First-principles data

SrMnGe2O6 (C2/c) by r2SCAN+U → avg. on-site spring constant k of Sr 118 N/m, avg. on-site spring constant k of Mn 145 N/m, avg. on-site spring constant k of Ge 567 N/m, avg. on-site spring constant k of O 241 N/m
YAgSeS (Cmm2) by DFT-r2SCAN → avg. on-site spring constant k of Ag 42 N/m, avg. on-site spring constant k of Y 107 N/m, avg. on-site spring constant k of Se 102 N/m, avg. on-site spring constant k of S 97 N/m
rubidium copper trifluoride (I4/mcm) by DFT-r2SCAN → avg. on-site spring constant k of Rb 52 N/m, avg. on-site spring constant k of Cu 236 N/m, avg. on-site spring constant k of F 92 N/m
MgNiO2 (P4/mmm) by r2SCAN+U → avg. on-site spring constant k of Mg 185 N/m, avg. on-site spring constant k of Ni 211 N/m, avg. on-site spring constant k of O 191 N/m
Ba2YTaO6 (I4/m) by DFT-r2SCAN → avg. on-site spring constant k of Ba 90 N/m, avg. on-site spring constant k of Y 259 N/m, avg. on-site spring constant k of Ta 463 N/m, avg. on-site spring constant k of O 167 N/m
Ag6 F8 Zn1 (R-3) by DFT-r2SCAN → avg. on-site spring constant k of Ag 61 N/m, avg. on-site spring constant k of Zn 173 N/m, avg. on-site spring constant k of F 65 N/m
CsTlPb (Cm) by DFT-r2SCAN → avg. on-site spring constant k of Cs 16 N/m, avg. on-site spring constant k of Tl 40 N/m, avg. on-site spring constant k of Pb 56 N/m
Y3Bi5O12 (I-43m) by DFT-r2SCAN → avg. on-site spring constant k of Y 194 N/m, avg. on-site spring constant k of Bi 281 N/m, avg. on-site spring constant k of O 166 N/m